Simulation summary

second intermediate in the aqueous cleavage of the Si-O bond of Si(OH)3-OB(OH)3⁻ (a cluster model of borosilicate glass) by H3PO4 with H3O⁺, 3 further explicit waters, etchant at 1 mol/L, its parts already together, associative path; at this point: adduct / ωB97M-V/SMD//B3LYP-D4 / Wiberg bond index of the Si–O bond to the leaving group 0.36 / intrinsic atomic orbital partial charge on the central silicon atom 1.89 e / net atomic charge of the leaving O from IAO population analysis -0.71 e
clean TiN(100) surface, C atom (in C2H5; bonded to 3 H and C) of the adsorbed product of the step GaEt3 → GaEt2* + Et*, surface coverage 0.86 nm⁻² / PBEsol ΔSCF on r2SCAN+rVV10 geometries (remark: not checked against measurements; the product may have lower forms) / C 1s core-level shift vs. C bonded to 3 H and C in gaseous TEGa (adsorbate-free surface work function added) -2.43 eV